Simulation summary

Crystal & Space group & System & Functional & Remark & Result \\
\hline
kesterite AgCuSe$_4$SnZn & - & praseodymium substitutional on silver & DD-RSH-CAM & further charges may be stable; 4f levels left out & (+2/0) thermodynamic transition level above the valence band edge 0.78 eV; (+2/0) thermodynamic transition level below the conduction band edge 0.28 eV \\
(001)-oriented MgHg$_4$S$_5$ surface & I$\bar{4}$m2 & terminated by a half-occupied layer of Hg, with S, Hg, S and Mg beneath, from the bulk band edges & HSE & - & IP 5.95 eV \\
CaZn$_2$Sb$_2$ & P$\bar{3}$m1 & zinc-on-calcium antisite defect (ZnCa), in the growth that favours it most & r2SCAN+rVV10 with HSE06 band edges & further charges may be stable & midgap formation energy 0.69 eV \\
TiSn$_9$O$_{20}$ & C2/m & oxygen self-interstitial (O$_{i}$) & r2SCAN with HSE06 band edges & - & number of singly occupied orbitals in the +2 charge state 0.00; number of singly occupied orbitals in the +1 charge state 1; number of singly occupied orbitals in the 0 charge state 0.00; number of singly occupied orbitals in the -1 charge state 1; number of singly occupied orbitals in the -2 charge state 0.00 \\
wurtzstannite copper zinc germanium sulfide & - & Pm substituting for Cu & r2SCAN with HSE06 band edges & further charges may be stable; 4f levels left out & (+2/0) thermodynamic transition level above the valence band edge 0.94 eV; (+2/0) thermodynamic transition level below the conduction band edge 0.83 eV \\
DyPS4 & I4_1/acd & point defect S_i, in the growth that favours it most & r2SCAN with HSE06 band edges & further charges may be stable & formation energy at the VBM for charge state +2 -0.39 eV; formation energy at the VBM for charge state +1 0.51 eV; formation energy at the VBM for charge state 0 1.34 eV; formation energy at the VBM for charge state -2 6.30 eV \\
defect chalcopyrite ZnGa$_2$S$_4$ & - & magnesium dopant on a gallium site (MgGa), site 2b at 0 0 0.5 & r2SCAN with HSE06 band edges & further charges may be stable & zero-phonon line for electron capture in charge state 0 2.84 eV; relaxation energy for electron capture in charge state 0 0.60 eV; mean phonon energy ħω for electron capture at q = 0 26 meV; lower bound to the Huang-Rhys S factor for electron capture at a centre in charge state 0 22.9; classical barrier for nonradiative electron capture in the 0 charge state 2.12 eV; emission maximum assuming radiative electron capture by a center of charge 0 2.25 eV \\
(110)-oriented Ag$_2$InAlTe$_4$ surface & I$\bar{4}$ & Te-terminated, with AgIn beneath, from the bulk band edges & r2SCAN+rVV10 & - & electron affinity (EA) 4.20 eV \\
(210)-oriented Ga$_3$AlSb$_4$ surface & P$\bar{4}$3m & terminated by a half-occupied layer of Sb, with 2 Ga beneath, from the bulk band edges & HSE & - & electron affinity (EA) 3.68 eV \\
hexagonal ZrRuAs & - & neutral ruthenium-site vacancy (VRu), Ru-rich & r²SCAN & - & defect formation energy 0.80 eV \\
(110)-oriented tetragonal tungsten bronze Ba$_3$Ta$_5$O$_{15}$ surface & - & terminated by a half-occupied layer of Ba, with O beneath & r²SCAN & - & mean in-plane tensile surface stress 2.2 N/m \\
(100)-oriented orthorhombic LaS$_2$ surface & - & terminated by a half-occupied layer of S, with a half-occupied layer of S, LaS, LaS and S beneath, from the bulk band edges & r²SCAN & - & IP 5.40 eV \\